DFT results

Co₂Fe₆VO₂₀P₃ [Pm, monoclinic] by r2SCAN+U -> volume 11.4 Å³ per atom
Ga₂Ge₃Bi₅ [Pm, monoclinic] by r2SCAN+rVV10 -> volume 28.8 Å³ per atom
Mn₂Ti₄Sc [R3̄m, rhombohedral] by r2SCAN meta-GGA -> volume 17.2 Å³ per atom
Pt₂AgS₃ [R3̄m, rhombohedral] by r2SCAN meta-GGA -> volume 19.2 Å³ per atom
TiPt₂Ge [Pmm2, orthorhombic] by r2SCAN meta-GGA -> volume 16.6 Å³ per atom
CoNiTe₃ [R3̄, rhombohedral] by r2SCAN+rVV10 -> volume 20.7 Å³ per atom
AlInSrO₄ [C2/c, monoclinic] by r2SCAN meta-GGA -> volume 14.3 Å³ per atom
Be2TeSe [P-4m2] by r2SCAN+rVV10 -> volume 19.7 Å³ per atom